Simulation summary

According to r²SCAN, La5Ge3Se in P63/mcm has an orbital-resolved DOS at E_F for La 5d (eV⁻¹ per La atom) of 0.83, an orbital-resolved DOS at E_F for La 4f (eV⁻¹ per La atom) of 0.064, an orbital-resolved DOS at E_F for Ge 4s (eV⁻¹ per Ge atom) of 0.008, an orbital-resolved DOS at E_F for Ge 4p (eV⁻¹ per Ge atom) of 0.11 and an orbital-resolved DOS at E_F for Se 4p (eV⁻¹ per Se atom) of 0.036. According to r2SCAN+U+rVV10, Cs3Cu2MnCl9 in P-3m1 has an orbital-resolved DOS at E_F for Cu 3d (eV⁻¹ per Cu atom) of 0.43, an orbital-resolved DOS at E_F for Mn 3d (eV⁻¹ per Mn atom) of 0.23 and an orbital-resolved DOS at E_F for Cl 3p (eV⁻¹ per Cl atom) of 0.14. According to r²SCAN, HfZrAg4 in P4/mmm has an orbital-resolved DOS at E_F for Hf 5d (eV⁻¹ per Hf atom) of 0.66, an orbital-resolved DOS at E_F for Zr 4d (eV⁻¹ per Zr atom) of 0.69 and an orbital-resolved DOS at E_F for Ag 4d (eV⁻¹ per Ag atom) of 0.036. According to r²SCAN, Pd2AgBi in P4/mmm has an orbital-resolved DOS at E_F for Pd 4d (eV⁻¹ per Pd atom) of 0.25, an orbital-resolved DOS at E_F for Ag 4d (eV⁻¹ per Ag atom) of 0.036, an orbital-resolved DOS at E_F for Bi 6s (eV⁻¹ per Bi atom) of 0.066 and an orbital-resolved DOS at E_F for Bi 6p (eV⁻¹ per Bi atom) of 0.34.